The Vac(Pd)⁰ defect in MnP-type palladium monosilicide (32-atom host supercell) was studied in LAK, where its density of states within about 0.4 eV of the Fermi level equals 0.249 states/eV per atom.

The Ru(Zr)⁰ defect in B2 RuZr (32-atom host supercell) was studied in DFT-PBE, where its density of states within about 0.4 eV of the Fermi level equals 0.511 states/eV per atom.

ω-zirconium [P6/mmm, no. 191] was studied in DFT-PBEsol, where its density of states within about 0.4 eV of the Fermi level equals 1.038 states/eV per atom.

Within DFT (LDA), NiHf₃Si₄ [Pm, no. 6] is found to have a density of states within about 0.4 eV of the Fermi level of 0.487 states/eV per atom.

MoNbSe₄ [Pmma, no. 51] was studied in vdW-DF-cx (remark: doubtful), where its density of states within about 0.4 eV of the Fermi level equals 0.496 states/eV per atom.

The Va(Mn)⁰ defect in VMnO₄ [Cmmm, no. 65] (24-atom host supercell) was studied in DFT-PBEsol, where its density of states within about 0.4 eV of the Fermi level equals 0.221 states/eV per atom, its spin polarisation near the Fermi level equals 59.58 %, its net spin moment of the cell equals 8.999 μB and its largest spin moment on one atom equals 2.330 μB.

Within DFT-r2SCAN, the Ni(Ir) defect (site 2 of 2) in Ir₃Pa [P4/mmm, no. 123] (biaxial ε∥ = +2.4% on (001), doping level 1/24) is found to have a density of states within about 0.4 eV of the Fermi level of 0.541 states/eV per atom.

Within DFT-PBEsol, Cd₂AuAgSb₂ [P4̄m2, no. 115] (remark: doubtful) is found to have a density of states within about 0.4 eV of the Fermi level of 0.348 states/eV per atom.

Within DFT (LDA), the Vac(Hf)⁰ defect in ordered Hf₀.₅Ti₀.₅N [P6̄m2, no. 187] (36-atom host supercell) is found to have a density of states within about 0.4 eV of the Fermi level of 0.293 states/eV per atom.

The Cd(Al) defect (site 2 of 2) in Zr₂Al₄C₅ [R3̄m, no. 166] (8.33% Cd doping) was studied in SCAN, where its density of states within about 0.4 eV of the Fermi level equals 0.174 states/eV per atom.

Within DFT-PBE, the Pt(Pd) defect in palladium (Pd) (1 out of 27) (remark: doubtful) is found to have a density of states within about 0.4 eV of the Fermi level of 1.633 states/eV per atom.

IrTiSi₂ [P2₁/m, no. 11] was studied in DFT-PBEsol, where its density of states within about 0.4 eV of the Fermi level equals 0.558 states/eV per atom.

Within DFT-r2SCAN, PtIr [R3̄m, no. 166] is found to have a density of states within about 0.4 eV of the Fermi level of 1.262 states/eV per atom.

The Hᵢ⁰ defect in anti-ThCr2Si2-type BiLa₂O₂ (25-atom host supercell) was studied in DFT-PBEsol, where its density of states within about 0.4 eV of the Fermi level equals 0.132 states/eV per atom.

Within PBE+D4, GaAlNAs [P3m1] (remark: doubtful) is found to have a density of states within about 0.4 eV of the Fermi level of 0.119 states/eV per atom.

Within DFT (LDA), Si₂CGe [P3m1, no. 156] is found to have a density of states within about 0.4 eV of the Fermi level of 0.222 states/eV per atom.

The Vac(B)⁰ defect in GaBNSb [R3m, no. 160] (28-atom host supercell) was studied in rev-vdW-DF2, where its density of states within about 0.4 eV of the Fermi level equals 0.121 states/eV per atom.

Within DFT (LDA), a neutral Al vacancy in LiPtAl2 [Fm-3m] (32-atom cell) is found to have a density of states within about 0.4 eV of the Fermi level of 0.281 states/eV per atom.

Within DFT-r2SCAN, the Hf(Ti)⁰ defect in ordered Hf₀.₅Ti₀.₅MoSi₂ [Pm, no. 6] (32-atom host supercell) (remark: doubtful: the cells may differ in a second way, such as a distortion that only some of them made, so their differences needn't come from the stated change) is found to have a density of states within about 0.4 eV of the Fermi level of 0.521 states/eV per atom.

The Hᵢ⁰ defect in TaZrSi₂ [R3̄m, no. 166] (28-atom host supercell) was studied in DFT-PBE, where its density of states within about 0.4 eV of the Fermi level equals 0.487 states/eV per atom.

Within DFT-PBEsol, the Nb(Zr) defect in ordered Hf₀.₅Zr₀.₅ [P6̄m2, no. 187] (biaxial ε∥ = -3% on (0001), doping level 1/18) is found to have a density of states within about 0.4 eV of the Fermi level of 1.142 states/eV per atom.

Within DFT-PBEsol, Ta₆CN₂ [P3̄1m, no. 162] is found to have a density of states within about 0.4 eV of the Fermi level of 0.328 states/eV per atom.

Within DFT-PBE, Ta9Co2S6 [P-62m] is found to have a density of states within about 0.4 eV of the Fermi level of 0.515 states/eV per atom.

Pb₃C₂Ge [C222₁, no. 20] was studied in DFT-PBE, where its density of states within about 0.4 eV of the Fermi level equals 0.174 states/eV per atom.

Within DFT (LDA), VWS₄ [Amm2, no. 38] ((101̄0) biaxial strain, ε∥ = -3%) is found to have a density of states within about 0.4 eV of the Fermi level of 0.391 states/eV per atom and a largest spin moment on one atom of 0.000 μB.

The Vac(Ni)⁰ defect (8-fold site) in CaCu5-type Ni₅Y (36-atom host supercell) was studied in DFT-r2SCAN, where its density of states within about 0.4 eV of the Fermi level equals 0.916 states/eV per atom, its spin polarisation near the Fermi level equals -53.62 %, its net spin moment of the cell equals 11.22 μB and its largest spin moment on one atom equals 0.563 μB.

Within PBE+D3(BJ), ordered TaW₀.₅Mo₀.₅S₄ [Cm, no. 8] is found to have a density of states within about 0.4 eV of the Fermi level of 0.404 states/eV per atom and an energy of mixing from W3MoS8 and Ta3MoS8 in the Cm structure of 3.637 meV/atom.

A neutral Cl vacancy in CsScCl3 [P63/mmc] (30-atom cell) was studied in TPSS, where its density of states within about 0.4 eV of the Fermi level equals 0.352 states/eV per atom.

Within optB88-vdW, the Ta(W) defect (site 1 of 2) in Ru₅W₄Ti [P4/mmm, no. 123] (12.5% Ta doping) is found to have a density of states within about 0.4 eV of the Fermi level of 0.916 states/eV per atom.

Within DFT-r2SCAN, the Pb(Ti) defect (site 2 of 4) in Ti₆CN₅ [P2/m, no. 10] (1 out of 12) is found to have a density of states within about 0.4 eV of the Fermi level of 0.398 states/eV per atom.

Pb2TiNbO6 [P4/mmm] was studied in DFT-PBE (remark: doubtful: the average over energy may be far from the value at the Fermi level itself, and can even change the other way), where its density of states within about 0.4 eV of the Fermi level equals 0.242 states/eV per atom.

The Sc(Zr) defect in Mo₂Zr [I4₁/amd, no. 141] (biaxial ε∥ = -0.8% on (001), 25% Sc) was studied in DFT-r2SCAN, where its density of states within about 0.4 eV of the Fermi level equals 0.658 states/eV per atom.